According to GGA-PBE, the point defect Lu_Sc in Cd₃Sc (P6₃/mmc) (1 in 6) (remark: doubtful: it includes the strain energy of another functional's geometry) has a substitutional energy of 0.1 eV.
According to MACE-MPA-0 (machine-learned potential), Cu substituting for Fe in C15 HfFe2 (Fd-3m) (1 in 16) has a substitutional energy of 0.8 eV.
According to GGA-PBEsol, the point defect Cu_Ni in dinickel boride (I4/mcm) (1 in 16) (remark: doubtful: it includes the strain energy of another functional's geometry) has a substitutional energy of 0.6 eV.
According to LDA, O substituting for N (site 2 of 2) in Hf2TiN3 (C2/m) (1 in 15) (remark: doubtful: it includes the strain energy of another functional's geometry) has a substitutional energy of -0.9 eV.
According to r²SCAN+D3(BJ), the point defect Nb_W (next to 3 S and 3 Se) in ordered WS₀.₅Se₁.₅ (P3m1) (1 in 8) has a substitutional energy of -1.1 eV.
According to GGA-PBEsol, the point defect Sb_Si (site 2 of 5) in silicon carbide (P3m1) (1 in 20) (remark: doubtful) has a substitutional energy of 4.3 eV.
According to GGA-PBE, the point defect Ge_Si in alpha-strontium disilicide (1 in 16) (remark: doubtful: it includes the strain energy of another functional's geometry) has a substitutional energy of -0.1 eV.
According to BLYP, the point defect P_Ge (next to 3 Ge and 1 Si) in ordered Ge₀.₄Si₀.₆ (C2/m) (1 in 12) (remark: doubtful: it includes the strain energy of another functional's geometry) has a substitutional energy of 0.4 eV.
According to GGA-PBEsol, the point defect Ge_Al (site 5 of 6) in Al₁₂MoNbTi₂ (Pmmm) (1 in 24) has a substitutional energy of -0.1 eV.
At the LDA level, the point defect P_S in CdI2-type hafnium disulphide (1 in 18) (remark: doubtful: it includes the strain energy of another functional's geometry) shows a substitutional energy of 2.7 eV.
At the r²SCAN level, the point defect Nb_Hf in ZrHfBa₂O₆ (P4/mmm) (1 in 4) (remark: doubtful) shows a substitutional energy of 3.2 eV.
At the GGA-PBE level, P substituting for Ge (site 1 of 2) in Si3C2Ge (Pm) (1 in 4) (remark: doubtful) shows a substitutional energy of -0.9 eV.
At the PBE+D3(BJ) level, the point defect In_Sn (site 2 of 2) in tin carbide (P6₃mc) (1 in 16) (remark: doubtful: it includes the strain energy of another functional's geometry) shows a substitutional energy of 1.2 eV.
At the GGA-PBE level, the point defect As_Si in epsilon-cobalt monosilicide (1 in 16) (remark: doubtful: it includes the strain energy of another functional's geometry) shows a substitutional energy of 1.5 eV.
According to rSCAN, the point defect Sn_Ga (site 2 of 3) in Ga₃AsP₂ (P2₁) (1 in 12) (remark: doubtful: it includes the strain energy of another functional's geometry) has a substitutional energy of 1.8 eV.
According to MACE-MPA-0 (machine-learned potential), Hf substituting for Mo in TaWMo2 (Fm-3m) (1 in 16) has a substitutional energy of 0.6 eV.
At the GGA-PBEsol level, F substituting for O in MgZnO2 (R-3m) (under -1.5% of biaxial strain in the (0001) plane ({111} on the underlying cubic axes), 1 in 26) shows a substitutional energy of 1.2 eV.
At the MACE-MPA-0 (machine-learned potential) level, the point defect Ga_Si in cristobalite silicon dioxide (P4₁2₁2) (1 in 8) shows a substitutional energy of 4.7 eV.
According to LDA, the point defect Ga_Ge in ordered Si₀.₈₇₅Ge₀.₁₂₅ (Cm) (1 in 4) (remark: doubtful: it includes the strain energy of another functional's geometry) has a substitutional energy of 0.5 eV.
At the r²SCAN level, the point defect K_Ba in PtBaP (P2₁3) (1 in 8) shows a substitutional energy of 1.4 eV.
At the SevenNet-0+D3(BJ) (machine-learned potential) level, the point defect P_Se (next to 3 Mo) in ordered W₀.₅Mo₀.₅Se₂ (P6̄m2) (under -1.6% of biaxial strain in the (0001) plane, 1 in 16) shows a substitutional energy of 0.5 eV.
According to GGA-PBEsol, the point defect Si_Sb (next to 1 Cu and 3 Mg) in CuMgSrSb₂ (P3m1) (1 in 12) has a substitutional energy of 1.4 eV.
At the GGA-PBE level, the point defect As_Si (site 1 of 2) in LaSr₃Si₈ (R32) (1 in 16) shows a substitutional energy of -0.3 eV.
According to r²SCAN, the point defect Hg_Ag in hexagonal silver(I) oxide (P3̄m1) (1 in 18) has a substitutional energy of -0.4 eV.